Calculated properties

H at an interstitial site in a-Ga2O3 was studied in hybrid DFT (HSE06) (remark: a learned potential made the glass; not checked against measurements; some of its traps are shallow in r2SCAN, and may ionise in a larger cell), where its standard deviation across sites of the energy of a hydroxyl next to two trapped electrons relative to the hydride in charge state -1 equals 0.45 eV.
an O vacancy in amorphous InGaZnO4 (cooled at 270 K/ps) (168-atom sample no. 5) was studied in HISS + transition-state theory with r²SCAN prefactors (remark: a learned potential made the glass; not checked against measurements; the highest saddle's energy is only estimated; corrected for the glass's own relaxation; a lower path may be missing), where its Arrhenius activation energy of the defect diffusivity (q = +2, 100–400 °C) equals 0.89 eV and its log10 of the diffusion pre-exponential factor D_0 in cm²/s, charge state +2, 100 to 400 °C equals -2.5.